DFT results

BeHCl (I$\bar{4}$m2) by time-dependent LDA => energy loss at the strongest EEL peak by time-dependent density functional theory 20.1 eV